substitutional Ru on Ti sites at the (113) twin boundary of C54-TiSi₂, in place of one titanium atom 3.5 Å off the boundary plane, one impurity atom per 0.72 nm², indexed with a < b < c by r²SCAN (remark: not checked against measurements) => energy change on moving the solute from a substitutional site in bulk TiSi₂ to the segregation site -0.01 eV